Simulation summary

Q: What does PET-OMat-S (machine-learned potential) give for Lu2GaSi2 (Immm)?
A: The enthalpy of formation is -0.7 eV per atom.

Task: estimate the SCAN+rVV10 result for Hg2Zn3Se5 (R3m) (remark: doubtful: it includes the strain energy of another functional's geometry).
Answer: enthalpy of formation -0.5 eV per atom

Q: What does DFT-r2SCAN give for cubic perovskite NiLaO3?
A: The enthalpy of formation is -2.5 eV per atom.

Q: What does rMS-RPBEl give for hexagonal Zn2CuGe (P63/mmc, #194) (remark: doubtful: it includes the strain energy of another functional's geometry)?
A: The enthalpy of formation is 0.1 eV per atom.

Task: estimate the DFT-r2SCAN result for trigonal MoNb2O6 (P-31m, #162) (ordered P-31m structure with 33% unlike-atom pairs).
Answer: enthalpy of formation -2.6 eV per atom

Q: What does SevenNet-l3i5 (machine-learned potential) give for tetragonal Pd12WMg3 (P4/mmm, #123)?
A: The enthalpy of formation is -0.4 eV per atom.

Task: estimate the PET-OMat-S (machine-learned potential) result for La3Ru2Ga3 (C2/m).
Answer: enthalpy of formation -0.5 eV per atom

Q: What does DFT-r2SCAN give for orthorhombic SnSi2O6 (C222, #21) (ordered P2 structure with 33% unlike-atom pairs)?
A: The enthalpy of formation is -2.5 eV per atom.

Task: estimate the PET-MAD-S 1.6 (machine-learned potential) result for orthorhombic Sn4MgN5 (Immm, #71).
Answer: enthalpy of formation 0.2 eV per atom

Q: What does DFT-HSE06 give for orthorhombic SnAu3Cu2 (Cmmm, #65)?
A: The enthalpy of formation is -0.1 eV per atom.

Q: What does DFT (LDA) give for tetragonal Hg3Be2SSe4 (I-4m2, #119) (remark: doubtful: it includes the strain energy of another functional's geometry)?
A: The enthalpy of formation is -0.4 eV per atom.

Task: estimate the DFT-r2SCAN result for rhombohedral Sn2Cd2S3Se (R-3m, #166).
Answer: enthalpy of formation -0.5 eV per atom

Task: estimate the DFT-PBEsol result for monoclinic In4S4SeTe (C2/m, #12).
Answer: enthalpy of formation -0.2 eV per atom

Q: What does DFT-HSE06 give for orthorhombic CuGe2As3 (Imm2, #44)?
A: The enthalpy of formation is -0.1 eV per atom.

Task: estimate the DFT-r2SCAN result for Sc2InP (R-3m).
Answer: enthalpy of formation -1.1 eV per atom

Task: estimate the PET-OMat-S (machine-learned potential) result for YRu4Sn6 (I-42m).
Answer: enthalpy of formation -0.3 eV per atom